Computed values

Within PBE+D3(BJ), the (10-10) surface of wurtzite CdSe (#186) (7.5 Å thick film) is found to have a surface energy of 0.40 J m-2.
The (11-20) surface of hexagonal AgIn (#187) (6.5 Å thick film) was studied in PBE, where its surface energy equals 0.43 J m-2.
Within LDA, the (11-20) surface of beta-MoB2 (4.5 Å thick film) (remark: doubtful: it includes the strain energy of another functional's geometry) is found to have a surface energy of 3.54 J m-2.
The (110) surface of MgO (6.0 Å thick film) was studied in LDA (remark: doubtful: it includes the strain energy of another functional's geometry), where its surface energy equals 2.47 J m-2. When MgO (Fm-3m) is measured, the mean surface energy is 1.2 J/m² (approximate).
Within PBE, the (0001) surface of hexagonal Li2AgP (#194) (11.5 Å thick film) is found to have a surface energy of 0.45 J m-2.
Within PBEsol, the (100) surface of Be2Cd3S4Te (I-4m2) (7.7 Å film) is found to have a surface energy of 0.32 J m-2.
Within LDA, the (100) surface of orthorhombic GaAl2P2N (#44) (5.4 Å thick film) (remark: doubtful: it includes the strain energy of another functional's geometry) is found to have a surface energy of 1.25 J m-2.
The (110) surface of cubic Li2AgCd (#216) (9.1 Å thick film) was studied in PBEsol, where its surface energy equals 0.85 J m-2.
The (101) surface of tetragonal CoNiSi4 (#123) (12.3 Å thick film) was studied in MACE-MPA-0 (machine-learned potential), where its surface energy equals 1.34 J m-2.
Within WC, the (10-10) surface of wurtzite MgTe (4.0 Å thick film) (remark: doubtful: it includes the strain energy of another functional's geometry) is found to have a surface energy of 0.29 J m-2.
Within PET-MAD-S 1.6 (machine-learned potential), the (110) surface of CsCl-type RuAl (4.2 Å thick film) is found to have a surface energy of 2.50 J m-2.
Within MACE-MPA-0+D3(BJ) (machine-learned potential), the (110) surface of InSb (14.1 Å thick film) is found to have a surface energy of 0.58 J m-2.